compound, case, method, remark, result
clean Pt(111), "one impact of a neutral 6.8 eV Xe atom, approach at 45° from perpendicular, extrapolated incoming path passing two first-layer Pt atoms at 1.08 and 1.87 Å, target temperature 0 K, depth increasing inward from the highest host atom", r²SCAN molecular dynamics, "one trajectory, not a mean", distance from the projectile to the nearest atom at 129.6 fs 2.23 Å; distance from the projectile to the nearest atom at 135.6 fs 2.25 Å; distance from the projectile to the nearest atom at 193.4 fs 3.11 Å; distance from the projectile to the nearest atom at 247.1 fs 3.48 Å; distance from the projectile to the nearest atom at 273.9 fs 3.80 Å; distance from the projectile to the nearest atom at 327.8 fs 4.70 Å
restructured a-Si3N4 with NH2 and NH, "one impact of a neutral 25 eV Ar atom, θ = 0° from the surface normal, impact parameter b = 1.12 Å (N, depth 4.2 Å) and 0.41 Å (Si, depth 5.2 Å), T_slab = 0 K, depth = 0 at the topmost host atom, negative above", r²SCAN molecular dynamics, "one trajectory, not a mean; a learned potential made the glass", distance from the projectile to the nearest atom at 1.2 fs 2.98 Å; distance from the projectile to the nearest atom at 7.1 fs 2.57 Å; distance from the projectile to the nearest atom at 13 fs 2.30 Å; distance from the projectile to the nearest atom at 19 fs 2.25 Å; distance from the projectile to the nearest atom at 25 fs 2.40 Å; distance from the projectile to the nearest atom at 31.1 fs 2.31 Å
bare monoclinic HfO2(-111), "one impact of a neutral 25 eV Ar atom, incident along the normal, aimed at a point 0.1 Å from the highest atom, which is O, on a line that passes 0.10 Å from O at the top and 1.82 Å from Hf 0.9 Å below the top, slab at 0 K, depths below the host's highest atom, negative above it", r²SCAN molecular dynamics, "one trajectory, not a mean", distance from the projectile to the nearest atom at 1.2 fs 3.32 Å; distance from the projectile to the nearest atom at 7.1 fs 2.67 Å; distance from the projectile to the nearest atom at 13.1 fs 2.05 Å; distance from the projectile to the nearest atom at 19.7 fs 1.60 Å; distance from the projectile to the nearest atom at 21.3 fs 1.58 Å; distance from the projectile to the nearest atom at 35.2 fs 2.20 Å
bare W(100), "one impact of a neutral 15 eV He atom, incident along the normal, on a line that passes 1.36 Å from W at the top and 1.23 Å from W 1.5 Å below the top, slab at 0 K, depths below the host's highest atom, negative above it", r²SCAN molecular dynamics, "one trajectory, not a mean", distance from the projectile to the nearest atom at 0.5 fs 3.50 Å; distance from the projectile to the nearest atom at 2.9 fs 2.91 Å; distance from the projectile to the nearest atom at 5.3 fs 2.35 Å; distance from the projectile to the nearest atom at 7.8 fs 1.86 Å; distance from the projectile to the nearest atom at 10.4 fs 1.51 Å; distance from the projectile to the nearest atom at 13.3 fs 1.53 Å
monolayer of MoS2, "one impact of a neutral 25 eV H atom, incident along the normal, aimed at a point 0.1 Å from the highest Mo atom, on a line that passes 1.77 Å from S at the top and 1.80 Å from S at the top, slab at 0 K, depths below the host's highest atom, negative above it", r²SCAN molecular dynamics, "one trajectory, not a mean", distance from the projectile to the nearest atom at 0.1 fs 2.99 Å; distance from the projectile to the nearest atom at 1 fs 2.51 Å; distance from the projectile to the nearest atom at 2 fs 2.11 Å; distance from the projectile to the nearest atom at 2.9 fs 1.84 Å; distance from the projectile to the nearest atom at 3.8 fs 1.45 Å; distance from the projectile to the nearest atom at 5 fs 0.80 Å
bare Ru(0001), "one impact of a neutral 25 eV H atom, incident along the normal, aimed at a point 0.1 Å from the highest Ru atom, on a line that passes 0.10 Å from Ru at the top and 1.48 Å from Ru 2.0 Å below the top, slab at 0 K, depths below the host's highest atom, negative above it", r²SCAN molecular dynamics, "the pseudopotentials make the closest collision's repulsion too high; one trajectory, not a mean; leaves out the loss to the electrons, which may be larger", distance from the projectile to the nearest atom at 0.1 fs 2.81 Å; distance from the projectile to the nearest atom at 1 fs 2.18 Å; distance from the projectile to the nearest atom at 1.9 fs 1.55 Å; distance from the projectile to the nearest atom at 2.8 fs 0.93 Å; distance from the projectile to the nearest atom at 3.3 fs 0.77 Å; distance from the projectile to the nearest atom at 4.4 fs 1.29 Å
dimerized Si(100) (2×1) with a single Cl chemisorbed on every dimer atom, "one impact of a neutral 15 eV Ar atom, incident along the normal, aimed at a point 0.1 Å from the highest atom, which is Cl, on a line that passes 0.10 Å from Cl 1.9 Å above the top and 0.67 Å from Si at the top, slab at 0 K, depths below the host's highest atom, negative above it", r²SCAN molecular dynamics, "one trajectory, not a mean", distance from the projectile to the nearest atom at 1.3 fs 3.70 Å; distance from the projectile to the nearest atom at 8.9 fs 3.05 Å; distance from the projectile to the nearest atom at 16.6 fs 2.41 Å; distance from the projectile to the nearest atom at 25.1 fs 1.86 Å; distance from the projectile to the nearest atom at 29.6 fs 1.77 Å; distance from the projectile to the nearest atom at 62.1 fs 3.41 Å
free sheet of graphene, "one impact of a neutral 35 eV Ar atom, normally incident on a substrate at 0 K, aimed 0.1 Å off the center of the widest hollow among the outermost atoms, along a line 1.32 and 1.36 Å from two top-layer carbon atoms, depths from the outermost substrate atom, negative on the vacuum side", r²SCAN molecular dynamics, "one trajectory, not a mean", distance from the projectile to the nearest atom at 1 fs 3.43 Å; distance from the projectile to the nearest atom at 6 fs 2.85 Å; distance from the projectile to the nearest atom at 11.1 fs 2.30 Å; distance from the projectile to the nearest atom at 16.8 fs 1.90 Å; distance from the projectile to the nearest atom at 19.7 fs 1.82 Å; distance from the projectile to the nearest atom at 31.8 fs 2.12 Å
clean Cu(111), "one impact of a neutral 15 eV Ar atom, 0° off normal, aimed 0.1 Å from the uppermost Cu, initial line of flight 0.10 Å from top Cu and 1.36 Å from Cu at depth 2.1 Å, T_sub = 0 K, depth w.r.t. the uppermost host atom (+ below, − above)", r²SCAN molecular dynamics, "one trajectory, not a mean", distance from the projectile to the nearest atom at 79.2 fs 3.42 Å; distance from the projectile to the nearest atom at 98 fs 3.90 Å; distance from the projectile to the nearest atom at 116.7 fs 4.42 Å
a-SiO2 (free OH areal density 1.4 nm⁻²), "one impact of a neutral 25 eV H atom, incident along the normal, aimed at a point 0.1 Å from the highest Si atom, on a line that passes 1.28 Å from O at the top and 1.96 Å from H 0.1 Å above the top, slab at 0 K, depths below the host's highest atom, negative above it", r²SCAN molecular dynamics, "the pseudopotentials make the closest collision's repulsion too low; one trajectory, not a mean; a learned potential made the glass", distance from the projectile to the nearest atom at 0.1 fs 2.82 Å; distance from the projectile to the nearest atom at 1 fs 2.28 Å; distance from the projectile to the nearest atom at 2 fs 1.79 Å; distance from the projectile to the nearest atom at 2.9 fs 1.43 Å; distance from the projectile to the nearest atom at 3.9 fs 0.98 Å; distance from the projectile to the nearest atom at 4.6 fs 0.71 Å
clean Mo(110), "one impact of a neutral 25 eV Ar atom, normal incidence, impact parameters 0.87 Å to top-layer Mo and 0.84 Å to Mo at depth 2.1 Å, slab at 0 K, depth measured from the topmost host atom, positive inward", r²SCAN molecular dynamics, "one trajectory, not a mean", distance from the projectile to the nearest atom at 1.2 fs 4.21 Å; distance from the projectile to the nearest atom at 7.1 fs 3.58 Å; distance from the projectile to the nearest atom at 13 fs 2.95 Å; distance from the projectile to the nearest atom at 19 fs 2.34 Å; distance from the projectile to the nearest atom at 25.3 fs 1.78 Å; distance from the projectile to the nearest atom at 30 fs 1.60 Å